We ran DFT-r2SCAN on Al5Co2Rh2Ru [No. 10] and found that its heat of formation is -0.86 eV atom⁻¹.

We ran DFT-r2SCAN on Hf4TaNbSe6Te6 [P1] (remark: doubtful: it includes the strain energy of another functional's geometry) and found that its heat of formation is -1.04 eV atom⁻¹.